1. underdense amorphous InGaZnO$_{4}$ of density 5.24 g/cm³, In atom (neighbours O at 2.15, 2.23, 2.25, 2.30 and 2.47 Å; H at 1.75 Å; nearest metal Zn at 2.96 Å; 1.75 Å from the defect) at interstitial H (charge -1; as H on metal; nearest metals In at 1.7 Å, Ga at 2.7 Å, Zn at 3.0 Å, Zn at 3.3 Å and Ga at 3.5 Å): r2SCAN meta-GGA (remark: not checked against measurements; a learned potential made the glass; usually not the lowest form at this charge; without the cell's charged background, about 0.2 eV higher per unit of positive charge; with the core hole its sign may differ) initial-state contribution to the In 1s binding energy shift from the average over In atoms in the defect-free film 0.04 eV, initial-state In 1s core-level binding energy shift relative to the same atom in the defect-free structure -0.52 eV
2. gaseous AlEt2Cl, name: chlorodiethylaluminium: B2GP-PLYP-D3(BJ)//ωB97X-D3(BJ) vertical ionization energy 9.38 eV, first adiabatic ionization energy 8.74 eV
3. gaseous AlFBr⁻, anion of: bromofluoroaluminium: ωB97M-V//ωB97X-D3(BJ) ground-state 2S + 1 value 1
4. clean (110) facet of W, inhibitor layer of thiophene (bound by thiophene → C4H4S*), 1.48 nm² cell: rev-vdW-DF2//r²SCAN+rVV10 (remark: r2SCAN+rVV10 missed its lab check on layers' densities and losses) saturation coverage, until sites run out or further molecules gain over 2.0 eV less than the first 2.7 molecules per nm²
5. gas-phase dissociation SnMe3(OMe) → SnMe2(OMe) + CH3: r²SCAN-D4//ωB97X-D3(BJ) (remark: not checked against measurements) bond dissociation energy D_0 2.61 eV
6. 4H-silicon carbide, Ni dopant on a C site, 4H polytype, quasi-cubic (k) C site, neutral, averaged over directions: HSE06 (partly with r²SCAN force constants) + T-matrix and Boltzmann transport (remark: the same calculation in r2SCAN missed its lab check; from a small supercell, whose images affect the defect strongly) k$_{L}$ (300 K, defect conc. 1e17 cm⁻³) 464 W m⁻¹ K⁻¹, phonon heat conductivity for 1 × 10¹⁸ defects per cubic centimetre at 300 K 415 W m⁻¹ K⁻¹, lattice thermal conductivity κ$_{l}$ (300 K, 1e19 defects/cm³) 281 W m⁻¹ K⁻¹, lattice thermal conductivity (LTC) with 1 × 10^20 defects/cm^3 at T = 300 K 120 W m⁻¹ K⁻¹
7. gas-phase ion-pair dissociation e⁻ + BH$_{2}$(AsH$_{3}$) → BH(AsH$_{3}$)⁺ (rearranged) + H⁻ + e⁻: r²SCAN-D4//ωB97X-D3(BJ) (remark: not checked against measurements; the neutral has a lower form) thermodynamic threshold energy at 0 K 9.98 eV
8. HfO$_{2}$ (amorphous, 6.7 surface OH per nm²), C atom (bonded to 3 H and O) of intact adsorbed SiMe3(OMe), coverage 0.84 per nm²: PBEsol ΔSCF on r²SCAN+rVV10 geometries (remark: not checked against measurements; one small patch, and a learned potential made the glass) core-level C 1s binding-energy shift (relative to C bonded to 3 H and O in gaseous SiMe3(OMe)) -1.07 eV